Simulation summary

crystal, symmetry, method, theoretical excess of the least direct gap over the band gap in mBJ [eV]
Sb16Se21S3, #2, mBJ, 0.09